First-principles data

Formula & Symmetry & System & Functional & Remark & Result \\
\hline
La8Ir3Te4Se & R-3m & neutral La-on-Ir antisite, 32-atom cell, from the pure elements & HSE06 hybrid DFT & doubtful: it includes the strain energy of another functional's geometry & E$_{f}$ 3.87 eV \\
MgCu2SnTe4 & P-42m & Sb substituting for Te, 1 in 16 & DFT (PBEsol) & - & substitution energy E$_{sub}$ 1.02 eV \\
Ti2Mo3Si4 & P21/c & (100) surface, 12.3 Å film & r2SCAN meta-GGA & - & mean nearest-neighbour (NN) spacing 2.466 Å; film thickness measured between the outermost atomic centers 11.36 Å; shortest interatomic distance d$_{min}$ 2.379 Å \\
In$_{5}$GaSe$_{6}$ & P3m1 & - & DD-RSH-CAM & - & calculated widest gap in the density of states around E$_{F}$ 1.332 eV; calculated E$_{LUMO}$ − E$_{HOMO}$ 1.332 eV \\
MgZrSb & P4/nmm & (001)-oriented surface, 14.7 Å film & HSE12+SOC & doubtful: it includes the strain energy of another functional's geometry & E$_{surf}$ 0.64 J/m2 \\
BaY$_{4}$In$_{5}$ & P4/mmm & (101)-oriented surface, 11.1 Å film & r2SCAN meta-GGA & - & E$_{surf}$ 1.05 J/m2 \\
BaZn$_{2}$Sb$_{2}$ & P$\bar{3}$m1 & (11$\bar{2}$0)-oriented surface, 6.8 Å film & MACE-MPA-0 (machine-learned potential) & - & E$_{surf}$ 0.39 J/m2 \\
BaMo$_{2}$F$_{8}$ & Immm & (010)-oriented surface, 12.5 Å film & DFT (PBEsol) & not the ground state & E$_{surf}$ 0.07 J/m2 \\
ScPt2Zn & I-4m2 & (100) surface, 5.7 Å film & r2SCAN meta-GGA & - & mean nearest-neighbour (NN) spacing 2.678 Å; film thickness measured between the outermost atomic centers 3.865 Å; shortest interatomic distance d$_{min}$ 2.619 Å \\
Sn$_{2}$Ge$_{2}$SSe$_{7}$ & Pm & neutral point defect H$_{\mathrm{i}}$, 24-atom cell & r²SCAN+D3(BJ) & - & maximum host-atom displacement 0.538 Å \\
MgCd$_{4}$Hg$_{3}$S$_{8}$ & P3m1 & point defect Zn$_{\mathrm{Hg}}$ (site 3 of 3), 1 in 9 & HISS & - & calculated widest gap in the density of states around E$_{F}$ 1.908 eV; calculated E$_{LUMO}$ − E$_{HOMO}$ 1.908 eV \\
LaYMo$_{2}$N$_{6}$ & Pm & - & PET-OMAD-S (machine-learned potential) & - & bulk modulus 105 GPa \\
Ba$_{2}$LaNbO$_{6}$ & C2/m & point defect Bi$_{\mathrm{Nb}}$, 1 in 4 & DFT (PBEsol) & - & substitution energy E$_{sub}$ 6.54 eV \\
Pd7Sn8 & P2/m & - & r2SCAN meta-GGA & - & near-Fermi-level density of states (DOS, window half-width ≈ 0.4 eV) 0.351 states/eV per atom \\
ordered Sc$_{0.5}$Al$_{0.5}$N & Pm & neutral point defect V$_{\mathrm{Al}}$ (site 1 of 4), 32-atom cell, from the pure elements & DFT (PBEsol) & - & E$_{f}$ 8.88 eV \\
SrAuAg2 & R3m & (11-20) surface, 7.0 Å film & r2SCAN meta-GGA & - & near-Fermi-level density of states (DOS, window half-width ≈ 0.2 eV) 0.347 states/eV per atom \\